Simulation summary

DFT (PBEsol) run on Y6PtIn2 (space group P-62m), Ta substituting for Y (14-fold site), 1 in 18 finished: N(E) within ~0.4 eV of EF = 1.270 states/eV per atom
v2-sregTM run on Cr2Co (space group #139), Al_Co, 1 in every 9 substituted finished: N(E) within ~0.4 eV of EF = 0.925 states/eV per atom